Simulation summary

Task: estimate the PBEsol on HSE06 geometries result for the point defect $\mathrm{Cr_{Si}}$ in beta-Si$_3$N$_4$ (charge -2, spin 2, about Cs symmetry, nucleus: Cr with 4 N at 1.94 to 2.00 Å, part of the defect and with the most spin) (remark: transition-metal guests' couplings missed their lab check; the orbital term is left out, and may be large).
Answer: A$_{iso}$(⁵³Cr) 19.4 MHz and chromium-53 anisotropic hyperfine coupling T (A∥ = a$_{iso}$ + 2T) 4.51 MHz

Q: What does DD-PBE0 on HSE06 geometries give for the point defect $\mathrm{Cr_{Ga}}$ in monoclinic Ga$_2$O$_3$ (charge +1, spin 1, on the Ga site with 6 O at a mean 2.00 Å, about Cs symmetry, nucleus: Cr with 6 O at 1.85 to 2.02 Å, part of the defect and with the most spin) (remark: transition-metal guests' couplings missed their lab check; the orbital term is left out, and may be large)?
A: The A$_{iso}$(⁵³Cr) is 29.0 MHz and the chromium-53 anisotropic hyperfine coupling T (A∥ = a$_{iso}$ + 2T) is -9.48 MHz.